{"formula": "C15 Pd2Ca", "case": "at p = 4 GPa", "xc": "PBE", "density of states within about 0.2 eV of the Fermi level [states/eV per atom]": 0.557}
{"formula": "ordered Ga0.5Al0.5As", "sg": "#8", "case": "(001) in-plane biaxial strain of +2%", "xc": "r2SCAN", "hole mass (harmonic mean over directions) [m_e]": 0.219, "energy relative to the unstrained cell [meV/atom]": 7.651, "mean in-plane stress, positive in tension [GPa]": 2.676}
{"formula": "Ga6Ca", "sg": "#221", "xc": "PBEsol", "calculated band gap [eV]": 0.00}
{"formula": "tantalum disulfide (TaS2)", "case": "2D sheet, in-plane ε_xx = ε_yy = +1.5%", "xc": "PBEsol+SOC", "density of states within about 0.2 eV of the Fermi level [states/eV per atom]": 0.533}